DFT results

r²SCAN+rVV10 run on α-cristobalite SiO2(101) with a single-silanol density of 4.9 nm⁻², reaction Ta-O-H* + ZnEt2 → Ta-O-ZnEt* + C2H6 (next cycle's ligand exchange; following O-H* + TaCl5 → O-TaCl4* + HCl and then O-TaCl4* + H2O → O-TaCl3(OH)* + HCl and then O-TaCl3(OH)* + H2O → O-TaCl2(OH)2* + HCl and then O-TaCl2(OH)2* + H2O → O-TaCl(OH)3* + HCl and then O-TaCl(OH)3* + H2O → O-Ta(OH)4* + HCl; the grafted Ta is bonded to one O and one OH of the surface), slab area 1.63 nm² per cell finished: μ_after − μ_before for the surface in this step (per cell, outward component, without any gaseous product) = 0.02 e Å
r²SCAN+rVV10 run on (111)-oriented germanium in which every top surface atom carries one H atom, etch step Cl2(g) → Cl (on a further Ge) + Cl (on the site's neighbour Ge), with the surface's Ge-Ge and Ge-Ge parted, and Ge-H formed (the first reaction of Cl2 near the Ge-Ge back bond of (*Ge)3GeH), supercell cross-section 1.25 nm² finished: change in outward dipole moment per cell from the initial surface to the transition state = -0.79 e Å, change Δp in the outward component of the cell's electric dipole moment from the starting surface to the final state with products adsorbed = -0.35 e Å